DFT results

Formula	Method	Remark	Adatom binding energy relative to the free atom (negative = bound) [eV]
isolated Co adatom on Cu(100) whose top layer contains Ga at a fraction of 1/4	RPBE	the same calculation in r2SCAN+rVV10 missed its lab check on metal adatoms; the added element's arrangement is assumed	-2.687
a single Co adatom on Al(111) with In in a quarter of its top layer	r2SCAN+rVV10	this method missed its lab check on metal adatoms; the adatom is metastable, as it's lower once it enters or rearranges the surface; functionals disagree on its spin; the added element's arrangement is assumed	-3.641
a single Co adatom on one layer of pseudomorphic Ir on Rh(111)	RPBE	the same calculation in r2SCAN+rVV10 missed its lab check on metal adatoms; the added element's arrangement is assumed	-3.493
single Cl atom adsorbed on Mo(211)	PBEsol	not checked against measurements	-4.860
single Rh atom adsorbed on Pt(111)	r2SCAN+rVV10	this method missed its lab check on metal adatoms; the program warned about an electronic state	-4.167